* LiAg2NbSe2S2 (P2): LAK E_mix (ref. LiAg2NbSe4 and LiAg2NbS4, both P-42m) -3.348 meV per atom